{"formula": "YTeF", "sg": "P63mc, hexagonal", "xc": "GGA-PBEsol", "effective mass of electrons [m_0]": 1.02}
{"formula": "PbN3Cl", "sg": "P21/m, monoclinic", "xc": "GGA-PBEsol", "remark": "doubtful", "effective mass of electrons [m_0]": 1.00}
{"formula": "ordered K0.5Rb0.5MgAs", "sg": "P4mm, tetragonal", "xc": "rMGGAC", "effective mass of electrons [m_0]": 0.23}
{"formula": "Ag2ZrF6", "sg": "P-31m, trigonal", "xc": "GGA-PBEsol", "effective mass of electrons [m_0]": 0.63}
{"formula": "ordered Mg0.5Zn0.5BeSeS", "sg": "P2, monoclinic", "xc": "r2SCAN+D3(BJ)-ATM", "effective mass of electrons [m_0]": 0.40}
{"formula": "ZrGeO4", "sg": "I41/amd, tetragonal", "xc": "GGA-PBEsol", "effective mass of electrons [m_0]": 0.57}
{"formula": "Mg3Cd2HgS6", "sg": "P3m1, trigonal", "xc": "MVS", "effective mass of electrons [m_0]": 0.28}
{"formula": "ordered Mg0.75Hg0.25S", "sg": "Cmmm, orthorhombic", "xc": "EV93", "effective mass of electrons [m_0]": 0.26}
{"formula": "AgIn2PS2", "sg": "I-4m2, tetragonal", "xc": "rMGGAC", "effective mass of electrons [m_0]": 0.17}
{"formula": "FrAlO2", "sg": "Fd-3m, cubic", "xc": "TASK", "effective mass of electrons [m_0]": 0.30}
{"formula": "ordered Ga2Si0.5Ge0.5S", "sg": "I-4, tetragonal", "xc": "GGA-PBEsol", "effective mass of electrons [m_0]": 0.08}
{"formula": "Mg6S5", "sg": "C2/m, monoclinic", "xc": "r²SCAN", "effective mass of electrons [m_0]": 0.31}